DFT results

| crystal | space group | functional | average interband contribution to Im(ε) in the 800–2500 nm range |
|---|---|---|---|
| hexagonal RuTc | P-6m2 | r2SCAN | 42 |
| monoclinic GaAuBa2N | P21/m | r2SCAN+rVV10 | 17 |
| Ta2Nb2In | C2/m | r2SCAN | 50 |
| monoclinic Al2La3Si4 | C2/m | r2SCAN | 35 |
| orthorhombic W2VB4 | Immm | r2SCAN | 64 |
| YRhAu2 | I-4m2 | r2SCAN | 17 |
| hexagonal Ni2ScCaAs2 | P63/mmc | r2SCAN | 8.2 |
| tetragonal RhNi2Mo | I-4m2 | r2SCAN | 46 |
| tetragonal W5VTa4 | P4/mmm | r2SCAN | 21 |
| Tb5NiPb3 | P63/mcm | r2SCAN | 28 |
| tetragonal Al3ZnCa | I4mm | r2SCAN | 25 |
| hexagonal Ga3PdNb2 | P63/mmc | r2SCAN | 41 |
| tetragonal Re3Nb2Hf | P4/mmm | r2SCAN | 22 |
| orthorhombic Ir5MoHf6 | Cmmm | r2SCAN | 23 |
| hexagonal BiPtSr | P-6m2 | r2SCAN+rVV10 | 11 |
| tetragonal Ga4Rh5Zr | P4/mmm | r2SCAN | 27 |
| monoclinic SnGaTi4 | C2/m | r2SCAN | 31 |
| SrCa3Cu | Pm-3m | r2SCAN | 28 |
| orthorhombic Mo5Ta | Cmmm | r2SCAN | 29 |
| rhombohedral AuCoGe2 | R-3m | r2SCAN | 29 |
| tetragonal Sn2PtBaSi | I4mm | r2SCAN | 30 |
| tetragonal Mo2LaGe2C | P4/mmm | r2SCAN | 25 |
| tetragonal Ga2RhTa | P4/mmm | r2SCAN | 32 |
| orthorhombic Pd3SrBaP3 | Immm | r2SCAN | 17 |
| tetragonal Ru2CaGeP | I4mm | r2SCAN | 15 |
| tetragonal Ir2CoScB | P4/mmm | r2SCAN | 13 |
| Au6Zn | R-3m | r2SCAN | 6.8 |
| TiRhPdSn | I-4m2 | r2SCAN | 35 |
| orthorhombic Ru6NbZr5 | Immm | r2SCAN | 33 |
| triclinic Pt5Pd2P2 | P-1 | r2SCAN | 42 |
| tetragonal Ga3Ir4V | I4/mmm | r2SCAN | 41 |
| orthorhombic SnNb6Sb | Amm2 | r2SCAN | 50 |